DFT results

- Al₉Ni₃Er(0001) slab (#155), non-spin-polarized: r2SCAN work function 4.01 eV
- Zr2PtSi2 (C2/m), (20-1) surface: r2SCAN work function 3.33 eV
- vanadium(IV) oxide(B) (C2/m), (010) surface plane: r2SCAN work function 4.97 eV; vs experiment: VO2 (P21/c): work function 4.81 eV
- TmMg$_3$Au$_2$ (Pmc2$_1$), (010) surface plane: r2SCAN work function 3.58 eV
- Sc2RuZn3 (R-3m), (11-23) surface: r2SCAN work function 3.82 eV
- Mn$_6$Co$_5$Ge (Cmmm), (100) surface plane: r2SCAN work function 4.39 eV
- Mg$_2$Pd$_6$P (Immm), (211) surface plane: r2SCAN work function 4.43 eV
- RhZn6 (C2/c), (20-1) surface: r²SCAN+rVV10 work function 4.68 eV